Computed values

crystal; space group; theory; real part of the dielectric constant at a wavelength of 633 nm; dielectric loss factor ε″ at 633 nm wavelength
AlGaPd4Sc2; P4/mmm, tetragonal; r2SCAN; -5.3; 6.3
Al4Au3Ca2Si; P-4m2, tetragonal; r2SCAN; -6.8; 16
IrRh5Zn6; Cmmm, orthorhombic; r2SCAN; -1.3; 9.9
LaPd4Sc; Cmcm, orthorhombic; r2SCAN; 9.7; 22
NOs2Zr4; Fd-3m, cubic; r2SCAN; 4.0; 26
Zr2CuGa2; C2/m; r2SCAN; 0.86; 16
KPt6AgB2; P6/mmm; r2SCAN; -10; 16
CaBiMgO4; Imma; r2SCAN; 3.7; 0.02
Ca2Ni3PtSn4; P-4m2, tetragonal; r2SCAN; -6.9; 11
BePaPt; P6_3/mmc, hexagonal; r2SCAN; -1.4; 22
AlAu2GaY; P4/nmm, tetragonal; r2SCAN; -6.4; 15
FeNi; I4_1/amd, tetragonal; r2SCAN; -4.9; 30
BaIn5Sc4; P4/mmm, tetragonal; r2SCAN; -2.3; 19
Ga4MnRh5; P4/mmm, tetragonal; r2SCAN; 4.8; 19
Cu5Sc6Zn; Cmmm, orthorhombic; r2SCAN; -1.9; 7.8
Ba2PtRh3Sb4; P-4m2, tetragonal; r2SCAN; -1.3; 9.9